{"compound": "bare W(110) versus amorphous Si3N4 with 4.3 NH2 and 4.3 NH per nm²", "system": "initial uptake of tetrakis(tert-butoxo)hafnium after the inhibitor trimethoxy(propyl)silane (100 Pa; a layer with a one-molecule gap in each cell wherever it stays), precursor at 10 Pa", "method": "transition-state theory on optB88-vdW//r2SCAN+rVV10 (no better than guessing on published processes)", "remark": "r2SCAN+rVV10 missed its lab check on sticking probabilities; first steps on ideal surfaces, not a film's selectivity; one patch of a glass that a learned potential made; the slab has a lower form; this approach missed its lab check on selectivity", "log10 of the ratio of the uptake rate on W(110) to that on Si3N4 at 150 °C": -0.1}
{"compound": "alpha-quartz SiO2", "space_group": "P3221", "system": "C on O's site, net spin 1 μB at charge -1 and 0 μB at charge -2", "method": "DD-r2SCAN", "remark": "one vibration describes it poorly; such values missed their lab check", "Huang-Rhys parameter for charge state -1, from the relaxed geometry of charge state -2": 24, "effective phonon energy ħΩ in charge state -1, along the -1/-2 configuration coordinate [meV]": 78, "Huang-Rhys parameter for charge state -2, from the relaxed geometry of charge state -1": 34, "effective phonon energy ħΩ in charge state -2, along the -1/-2 configuration coordinate [meV]": 64, "FWHM at 0 K of the luminescence from hole capture by a centre of charge -2 [eV]": 0.55}